First-principles data

Within DFT (PBEsol), In3PSb2 [Pmm2] is found to have a formation energy per atom of -0.08 eV per atom.
ilmenite-type SnCaO3 (ε_biax = -2% in the (0001) plane) was studied in hybrid DFT (HSE06), where its theoretical minimum vertical band gap equals 5.338 eV.
Within DFT (PBEsol), MgCu2SiSe2Te2 [C2] is found to have a volume of 24.2 A^3/atom.
Within optB88-vdW, beta-GaN (ε_biax = +3% in the (110) plane) is found to have a strain energy Es of 24.14 meV/atom and an avg. in-plane stress (+ = tension) of 10.65 GPa.
Sn3Ca2As [Cm] was studied in DFT (r2SCAN), where its electronic DOS in a window of about ±0.4 eV centered on the Fermi energy equals 0.384 states/eV per atom, its highest Γ-point phonon frequency of the simulation cell equals 213.4 1/cm and its energy of mixing ΔE_mix (reference states: CaSn2 and CaAs2, both in space group Cmcm) equals -8.776 meV/atom.
scheelite-type HfSiO4 [I41/a] was studied in HSEsol+SOC, where its theoretical minimum vertical band gap equals 6.780 eV.
InGa3N3As [P3m1] was studied in DFT (PBEsol), where its minimum optical phonon frequency ω_min at the Γ point (imaginary modes negative) equals 29.39 1/cm.
CoNb4 [I4/m] was studied in hybrid DFT (HSE06), where its elastic stiffness coefficient c33 equals 310.9 GPa, its elastic stiffness coefficient c44 equals 30.08 GPa, its ν (Hill average) equals 0.379, its longitudinal sound speed in the polycrystalline material equals 5.470 km s⁻¹, its transverse acoustic velocity vT in polycrystalline form equals 2.412 km s⁻¹ and its θD^el equals 319.5 K.
Within DFT (r2SCAN), Au2Hf [P6/mmm] is found to have a formation energy per atom of -0.48 eV per atom.
Within HSE06+D3(BJ), SNF [P-42_1c] is found to have a minimum optical phonon frequency ω_min at the Γ point (imaginary modes negative) of 45.13 1/cm.
Ti2BC [Amm2] was studied in SevenNet-l3i5 (machine-learned potential) (remark: doubtful: the cell and its end members may not have kept one structure), where its energy of mixing ΔE_mix (reference states: TiB and TiC, both in space group Cmcm) equals 207.4 meV/atom.
Within DFT (PBEsol), Lu2RhNi [P4/mmm] is found to have a volume of 17.7 A^3/atom.
Within PET-OMAD-S (machine-learned potential), Ag2Cu3Ni [P-3m1] (-1% strain applied along the [0001] axis) is found to have a volume of 13.0 A^3/atom.
Within hybrid DFT (HSE06), In2BNP2 [Cm] is found to have a formation energy per atom of -0.10 eV per atom.
In the lab, CoSb3 (Im-3) shows a band gap of 0.23 eV (skutterudite). Within AM05, CoSb3 [Im-3] is found to have a theoretical energy gap of 0.26 eV.
Within DFT (PBEsol), AuSn2 [R-3m] is found to have an electronic DOS in a window of about ±0.2 eV centered on the Fermi energy of 0.441 states/eV per atom, a mean Fermi velocity ⟨vF⟩ of 9.621 10⁵ m/s, an unscreened plasma energy averaged over polarisation directions of 7.371 eV, an intraband plasma frequency ωp (E ∥ ab) of 7.681 eV, an intraband plasma energy for polarisation parallel to the c axis of 6.707 eV and an orientation-averaged ρλ product of 10.21 10⁻¹⁶ Ω m².
Within DFT (PBEsol), Zn2ZrMg [Amm2] is found to have an electronic DOS in a window of about ±0.2 eV centered on the Fermi energy of 0.591 states/eV per atom, a mean Fermi velocity ⟨vF⟩ of 4.188 10⁵ m/s, a Voigt–Reuss–Hill shear modulus of 42.63 GPa, a Hill-averaged Young's modulus of 109.3 GPa, an unscreened plasma energy averaged over polarisation directions of 4.267 eV and an orientation-averaged ρλ product of 13.39 10⁻¹⁶ Ω m².
Within AM05, alpha-VIr [Cmmm] is found to have an electronic DOS in a window of about ±0.2 eV centered on the Fermi energy of 0.667 states/eV per atom and a mean Fermi velocity ⟨vF⟩ of 2.697 10⁵ m/s.
Pd2HfMg [Fm-3m] (ε_biax = +1% in the (111) plane) was studied in r²SCAN-L, where its volume equals 17.3 A^3/atom.
Al3BN2P2 [Cm] was studied in hybrid DFT (HSE06), where its theoretical energy gap equals 1.13 eV.
Ga2Ti4VTa [I4/mmm] was studied in DFT (r2SCAN), where its mass per unit volume equals 7.266 g/cm3, its ⟨dNN⟩ equals 2.788 Å, its length of lattice vector a equals 5.890 Å, its cell length c equals 7.414 Å and its mean distance d_avg of the 14 nearest atoms from the Ti site equals 2.964 Å.
TaSrN2 [R-3m] was studied in DFT (r2SCAN), where its resistivity ρ at 300 K equals 56.2 μΩ-cm.
AuGeAs2 [C2/m] (at p = 20 GPa) was studied in BLYP (remark: without LO-TO splitting), where its highest optical phonon frequency at Γ equals 235 1/cm.
Within DFT (r2SCAN), HgCd2S2Se [P1] is found to have a formation energy per atom of -0.54 eV per atom.
In3BAsSb3 [R3m] was studied in DFT (PBEsol), where its electronic DOS in a window of about ±0.2 eV centered on the Fermi energy equals 0.102 states/eV per atom.
CdRbSbBr3Cl3 [P1] was studied in DFT (PBEsol), where its minimum optical phonon frequency ω_min at the Γ point (imaginary modes negative) equals 24.62 1/cm, its average ε∞ equals 3.476 and its orientationally averaged refractive index in the long-wavelength limit equals 1.864.
Al2HfSi [I-4m2] was studied in DFT (r2SCAN), where its mass per unit volume equals 6.745 g/cm3, its ⟨dNN⟩ equals 2.743 Å, its length of lattice vector a equals 3.880 Å, its cell length c equals 8.523 Å and its mean distance d_avg of the 12 nearest atoms from the Hf site equals 2.836 Å.
Within DFT (PBEsol), Ru2CO [I4_1/amd] is found to have a minimum optical phonon frequency ω_min at the Γ point (imaginary modes negative) of -232.1 1/cm.
Within HSE03, HfAg2P2 [P-3m1] is found to have a volume of 18.4 A^3/atom.
Within DFT (r2SCAN), V2LuLaO8 [I-4m2] is found to have an average κL at room temperature of 4.120 W/m·K, a phonon thermal conductivity κph in the plane normal to c at room temperature of 3.920 W/m·K, a c-axis component of the lattice thermal conductivity tensor at room temperature of 4.522 W/m·K and an isotopically pure lattice thermal conductivity κ_pure at room temperature, averaged over x, y and z of 4.123 W/m·K.
SnSr4S5 [I4/mmm] was studied in DFT (PBEsol), where its B0 equals 55 GPa.
Ti4RhAg [P4/mmm] was studied in DFT (PBEsol), where its formation energy per atom equals -0.34 eV per atom.